Calculated properties

At the GGA-PBEsol level, HfTa$_{2}$Zr$_{3}$N$_{6}$ (P$\bar{6}$m2) shows a lowest zone-center optical phonon frequency (negative if imaginary) of 64.27 1/cm, a basal-plane resistivity due to electron-phonon scattering at 300 K of 62.74 uOhm cm, a total EPC strength λ of 0.482 and a mean free path of electrons at 300 K of 4.550 nm. According to HSE, Heusler MnCo2Si (Fm-3m) has a lowest zone-center optical phonon frequency (negative if imaginary) of 277.7 1/cm. At the r²SCAN+D3(BJ) level, Hf2VS2Se3Te (Cm) shows a magnetic moment per atom of 0.1 μ_B/atom. At the rev-vdW-DF2 level, Ba$_{2}$SrCa$_{7}$Mg$_{2}$ (I4mm) (remark: doubtful: it includes the strain energy of another functional's geometry) shows an enthalpy of formation of 0.0 eV/atom. At the SG4 level, CsRbLi$_{2}$Te$_{2}$ (P4mm) shows an effective mass of electrons of 0.24 m0. At the HISS+SOC level, BaMgHg$_{2}$Al$_{2}$ (P$\bar{3}$m1) (fixed BaMgAu$_{2}$Al$_{2}$ cell) shows a theoretical band-gap energy of 0.0 eV. At the r²SCAN+rVV10 level, SnTiO$_{3}$ (P2$_{1}$/m) (ε$_{biax}$ = +2.4% in the (010) plane) shows an energy relative to the unstrained structure of 3.756 meV/atom and a mean in-plane stress σ$_{∥}$ (positive = tensile) of 1.666 GPa. At the rVV10 level, ZrGe$_{3}$S$_{2}$Se$_{6}$ (Pm) shows an enthalpy of formation of -0.4 eV/atom. According to r²SCAN, LiAgTe (P$\bar{6}$m2) has a volume per atom of 26 A^3/atom. According to r²SCAN, CaRhN (P4$_{2}$/mmc) has a volume per atom of 16 A^3/atom. At the WC level, Ta$_{2}$CoAl$_{3}$ (R$\bar{3}$m) shows a lowest zone-center optical phonon frequency (negative if imaginary) of 97.75 1/cm. At the GGA-PBEsol level, Rh$_{4}$Ni (I4/m) (at p = 2.5 GPa) (remark: without LO-TO splitting) shows a highest-frequency Γ mode without LO–TO splitting of 244 1/cm. According to r²SCAN, Zn$_{2}$PN$_{3}$ (Cmc2$_{1}$) (ε$_{biax}$ = -1% in the (010) plane) has a maximum distance from N to its first-shell neighbors of 1.711 Å and a relative change in the (010) interplanar spacing of 0.758 %. At the PET-OMAD-S (machine-learned potential) level, Ga$_{6}$AlP$_{3}$Sb$_{4}$ (R3m) shows a bulk modulus B$_{0}$ of 59 GPa. At the GGA-PBEsol level, Ba$_{3}$OS$_{2}$ (P$\bar{3}$m1) shows a static k value of 41. At the HSE level, MgCd3S4 (R3m) (remark: without LO-TO splitting) shows a highest-frequency Γ mode without LO–TO splitting of 368 1/cm. At the GGA-PBEsol level, HgZn4Te5 (I-4m2) shows an effective mass of electrons of 0.06 m0. At the GGA-PBEsol level, RhAsTe (Pca2$_{1}$) shows a volume per atom of 19 A^3/atom. According to HSE06+D3(BJ), HfZrTiS6 (hafnium zirconium titanium sulfide) (P3m1, trigonal) has a theoretical band-gap energy of 1.0 eV. At the r²SCAN level, RbScTe2 (R-3m) (+0.5% uniaxial strain along [1-100]) shows a theoretical band-gap energy of 1.2 eV. At the HSE level, TiNbZn2 (P4/mmm) (+2% uniaxial strain along [100], other dimensions held) shows a theoretical band-gap energy of 0.0 eV. In the lab, Rh0.75Ru0.25 (alloy, Fm-3m) shows a Debye temperature of 396.9 K (calorimetric, from 1.4 to 4.2 K data, low-temperature specific heat). According to GGA-PBEsol, RuRh$_{3}$ (Cmmm) has a VRH Poisson's ratio of 0.245, a longitudinal sound speed in the polycrystalline material of 6.671 km/s, a speed of sound (shear waves, polycrystal) of 3.876 km/s and a Debye temperature Θ$_{D}$ from the average sound velocity of 538.4 K. According to HSE, SiGe$_{3}$O$_{8}$ (P1) has a mean nearest-neighbour (NN) distance of germanium for a coordination number of 4 of 1.736 Å. As measured, HgS (F-43m) has a formation enthalpy of -54 kJ/mol (β, cubic). At the DFT-LDA level, β-HgS shows an enthalpy of formation of -0.3 eV/atom.